hexagonal YPdZn(10-10) surface [P-62m, No. 189], 18.7 Å film
functional: r2SCAN meta-GGA
average nearest-neighbor distance ⟨dNN⟩: 2.740 Å
film thickness measured between the outermost atomic centers: 17.19 Å
shortest interatomic distance: 2.635 Å

tetragonal Co5CuGa4(110) surface [P4/mmm, No. 123], 6.0 Å film
functional: DFT (PBEsol)
average nearest-neighbor distance ⟨dNN⟩: 2.404 Å
film thickness measured between the outermost atomic centers: 4.396 Å
shortest interatomic distance: 2.353 Å

Y8RuCu2 [C2/m], (100) surface, 8.1 Å film
functional: r2SCAN meta-GGA
average nearest-neighbor distance ⟨dNN⟩: 2.734 Å
film thickness measured between the outermost atomic centers: 6.535 Å
shortest interatomic distance: 2.648 Å

CrRh2, (10-10) film, about 12 Å thick, with Ru for the outermost Rh
functional: DFT (PBEsol)
average nearest-neighbor distance ⟨dNN⟩: 2.483 Å
thickness between the outermost atoms: 10.27 Å
minimum distance d_min from a substitution site to any atom in the rest of the slab: 2.412 Å

Ti4PtZn, (101) film, about 9 Å thick, with Nb for the outermost Ti
functional: DFT (PBEsol)
average nearest-neighbor distance ⟨dNN⟩: 2.660 Å
thickness between the outermost atoms: 7.718 Å
minimum distance d_min from a substitution site to any atom in the rest of the slab: 2.604 Å

Y3Zn2Ga, slab model of the (110) surface, about 8 Å thick, with Sn for the outermost Ga
functional: DFT (PBEsol)
average nearest-neighbor distance ⟨dNN⟩: 2.996 Å
thickness between the outermost atoms: 5.903 Å
minimum distance d_min from a substitution site to any atom in the rest of the slab: 3.075 Å

PtTe5, slab model of the (100) surface, about 10 Å thick, with S for the outermost Te
functional: DFT (PBEsol)
average nearest-neighbor distance ⟨dNN⟩: 2.530 Å
thickness between the outermost atoms: 7.117 Å
minimum distance d_min from a substitution site to any atom in the rest of the slab: 2.360 Å

WSTe [Pmma], sheet, 2 layers
functional: HSE06+D3
average nearest-neighbor distance ⟨dNN⟩: 2.491 Å
thickness between the outermost atoms: 10.56 Å
mean spacing of neighbouring layers: 6.860 Å

Sr3Pd2Ge4, slab model of the (110) surface, about 8 Å thick (on the ordered crystal's own axes), with Cu for the outermost Pd
functional: DFT (PBEsol)
average nearest-neighbor distance ⟨dNN⟩: 2.620 Å
thickness between the outermost atoms: 6.334 Å
minimum distance d_min from a substitution site to any atom in the rest of the slab: 2.351 Å

TcP3 [Pnma], (010) surface, 6.1 Å film
functional: r2SCAN meta-GGA
average nearest-neighbor distance ⟨dNN⟩: 2.217 Å
film thickness measured between the outermost atomic centers: 5.048 Å
shortest interatomic distance: 2.165 Å

orthorhombic Ag2Cu7(110) surface [Immm, No. 71], 8.4 Å film
functional: r2SCAN meta-GGA
average nearest-neighbor distance ⟨dNN⟩: 2.499 Å
film thickness measured between the outermost atomic centers: 6.561 Å
shortest interatomic distance: 2.443 Å

tetragonal Nb5Mo4(110) surface [I4/mmm, No. 139], 20.4 Å film
functional: r2SCAN meta-GGA
average nearest-neighbor distance ⟨dNN⟩: 2.744 Å
film thickness measured between the outermost atomic centers: 18.17 Å
shortest interatomic distance: 2.714 Å

rhombohedral Sc2AsS(11-20) surface [R-3m, No. 166], 5.6 Å film
functional: r2SCAN meta-GGA
average nearest-neighbor distance ⟨dNN⟩: 2.590 Å
film thickness measured between the outermost atomic centers: 4.166 Å
shortest interatomic distance: 2.492 Å

cubic UCo(110) surface [I2_13, No. 199], 13.2 Å film
functional: DFT (PBEsol)
average nearest-neighbor distance ⟨dNN⟩: 2.545 Å
film thickness measured between the outermost atomic centers: 11.40 Å
shortest interatomic distance: 2.496 Å

CaCO3 [P-1], (001) surface, 18.7 Å film
functional: HSE06 hybrid DFT
average nearest-neighbor distance ⟨dNN⟩: 1.487 Å
film thickness measured between the outermost atomic centers: 16.82 Å
shortest interatomic distance: 1.270 Å

Ti4NbGa3 [I4/mmm], (100) surface, 10.9 Å film
functional: r2SCAN meta-GGA
average nearest-neighbor distance ⟨dNN⟩: 2.685 Å
film thickness measured between the outermost atomic centers: 9.262 Å
shortest interatomic distance: 2.650 Å

tetragonal Ti4MoIr3(100) surface [I4/mmm, No. 139], 8.8 Å film
functional: r2SCAN meta-GGA
average nearest-neighbor distance ⟨dNN⟩: 2.606 Å
film thickness measured between the outermost atomic centers: 6.687 Å
shortest interatomic distance: 2.528 Å

rhombohedral V3Ru2Fe2(0001) surface [R-3m, No. 166], 17.7 Å film
functional: r2SCAN meta-GGA
remark: doubtful
average nearest-neighbor distance ⟨dNN⟩: 2.505 Å
film thickness measured between the outermost atomic centers: 16.91 Å
shortest interatomic distance: 2.366 Å

orthorhombic BaMgAg(001) surface [Pnma, No. 62], 9.0 Å film
functional: r2SCAN meta-GGA
average nearest-neighbor distance ⟨dNN⟩: 2.980 Å
film thickness measured between the outermost atomic centers: 8.381 Å
shortest interatomic distance: 2.764 Å

tetragonal IrCu(101) surface [P4/nmm, No. 129], 10.1 Å film
functional: r2SCAN meta-GGA
average nearest-neighbor distance ⟨dNN⟩: 2.525 Å
film thickness measured between the outermost atomic centers: 9.111 Å
shortest interatomic distance: 2.425 Å

monoclinic Au8InSn2(001) surface [C2/m, No. 12], 19.3 Å film
functional: DFT (PBEsol)
average nearest-neighbor distance ⟨dNN⟩: 2.769 Å
shortest interatomic distance: 2.667 Å

trigonal In2AlN3(10-10) surface [P-3m1, No. 164], 8.2 Å film
functional: r2SCAN meta-GGA
average nearest-neighbor distance ⟨dNN⟩: 2.088 Å
film thickness measured between the outermost atomic centers: 7.382 Å
shortest interatomic distance: 1.888 Å

rhombohedral Zr6Fe7(10-11) surface [R-3m, No. 166], 8.5 Å film
functional: DFT (PBEsol)
average nearest-neighbor distance ⟨dNN⟩: 2.538 Å
film thickness measured between the outermost atomic centers: 7.748 Å
shortest interatomic distance: 2.309 Å

Ru2Rh2NiAl5, slab model of the (110) surface, about 8 Å thick, with Ir for the outermost Ru
functional: DFT (PBEsol)
average nearest-neighbor distance ⟨dNN⟩: 2.508 Å
thickness between the outermost atoms: 6.424 Å
minimum distance d_min from a substitution site to any atom in the rest of the slab: 2.495 Å

IrCo2Al, slab model of the (110) surface, about 7 Å thick, with Cu for the outermost Al
functional: DFT (PBEsol)
average nearest-neighbor distance ⟨dNN⟩: 2.477 Å
thickness between the outermost atoms: 5.496 Å
minimum distance d_min from a substitution site to any atom in the rest of the slab: 2.503 Å

rhombohedral TiS2 [R3m, No. 160], free-standing 2D crystal, 3 layers
functional: r²SCAN+D3(BJ)
average nearest-neighbor distance ⟨dNN⟩: 2.436 Å
thickness between the outermost atoms: 15.03 Å
mean spacing of neighbouring layers: 6.016 Å

Au2Zn3 [P-3m1], (11-20) surface, 8.6 Å film
functional: r2SCAN meta-GGA
average nearest-neighbor distance ⟨dNN⟩: 2.574 Å
film thickness measured between the outermost atomic centers: 6.750 Å
shortest interatomic distance: 2.543 Å

monoclinic WP2(010) surface [C2/m, No. 12], 6.3 Å film
functional: r2SCAN meta-GGA
average nearest-neighbor distance ⟨dNN⟩: 2.379 Å
film thickness measured between the outermost atomic centers: 4.850 Å
shortest interatomic distance: 2.215 Å

MoNi2 [I4/mmm], (001) surface, 21.5 Å film
functional: r2SCAN meta-GGA
average nearest-neighbor distance ⟨dNN⟩: 2.521 Å
film thickness measured between the outermost atomic centers: 19.74 Å
shortest interatomic distance: 2.467 Å

NbRu3, slab model of the (0001) surface, about 9 Å thick, with Pt for the outermost Ru
functional: DFT (PBEsol)
average nearest-neighbor distance ⟨dNN⟩: 2.650 Å
thickness between the outermost atoms: 6.630 Å
minimum distance d_min from a substitution site to any atom in the rest of the slab: 2.739 Å

tetragonal MgYPd2(110) surface [P4/mmm, No. 123], 7.1 Å film
functional: r2SCAN meta-GGA
average nearest-neighbor distance ⟨dNN⟩: 2.759 Å
film thickness measured between the outermost atomic centers: 5.121 Å
shortest interatomic distance: 2.655 Å

hexagonal Hf2Co3Al(10-10) surface [P6_3/mmc, No. 194], 4.3 Å film
functional: DFT (PBEsol)
average nearest-neighbor distance ⟨dNN⟩: 2.426 Å
film thickness measured between the outermost atomic centers: 3.063 Å
shortest interatomic distance: 2.250 Å